compound  symmetry  functional  remark  ΔE_mix vs. P4/nmm BaGaAl and P4/nmm BaGaSi [meV/atom]
AlGa₂Ba₂Si  P-4m2  MS0  doubtful: it includes the strain energy of another functional's geometry  13.72
AlGa₄Ba₄Si₃  I-42m  DFT-r2SCAN  doubtful  9.167